Calculated properties

According to r2SCAN meta-GGA, dinickel nitride (Ni2N) (#123) has a bulk modulus of 248 GPa. According to r2SCAN meta-GGA, Sc12C5N (#12) has a shear modulus of 39.5 GPa, a Young's modulus of 103 GPa, a Poisson ratio of 0.30, a density of 3.23 g/cm³, a hydrostatic bulk modulus of 85.2 GPa and a universal anisotropy index of 5.9.